Compound  Symmetry  Case  Theory  Remark  Result
Tb2Pd3CuP4  C222  -  r2SCAN  4f levels left out  calculated E_g 0.0 eV
InGaS2  Pmn21  -  r²SCAN+rVV10  -  heat of formation -0.7 eV/atom
Cs2Sn2BrCl5  P21/c  -  r2SCAN  -  r2SCAN-calculated ε_inf 3.50
Tl2HgZnS4  P3m1  -  r²SCAN+rVV10  -  electron DOS mass 0.14 m_0; effective electron mass m_n* in the direction of lowest mass 0.09 m_0; effective electron mass m_n* in the direction of largest mass 0.18 m_0; energy separation to the next conduction band at the CBM 1.66 eV; m*_DOS,h 2.42 m_0; hole effective mass in the lightest direction 0.41 m_0
LiPbSb  P4_2/mmc  -  r2SCAN  -  net magnetic moment μ 0.0 Bohr magnetons per atom
molybdenum ditelluride  P2_1/m  -  r²SCAN+rVV10  -  highest Drude plasma frequency along any direction 1.12 eV; largest minus smallest principal plasma frequency 0.37 eV
CeThPt2Sn2  P-4m2  temperature: 300  Boltzmann equation in PET-OMat, on a structure that the potential relaxed and DFT didn't  -  orientationally averaged κ_ph at T = 300 K from the BTE with MLIP force constants 2.36 W/mK; lattice thermal conductivity (LTC) along the highest-LTC direction, MLFF-based BTE, 300 K 2.36 W/mK; smallest principal value of the MLIP-based BTE lattice thermal conductivity tensor at 300 K 2.36 W/mK; ratio of largest to smallest principal lattice thermal conductivity at 300 K from the phonon Boltzmann equation with a machine-learnt potential 1.00; isotopically pure mean κ_L at 300 K (MLIP, BTE) 2.38 W/mK; average phonon linewidth-to-frequency ratio at 300 K from the Boltzmann transport equation with a machine-learned interatomic potential 2.1 %
Zr4SnN2S  P-6m2  -  r2SCAN  -  heat of formation -1.5 eV/atom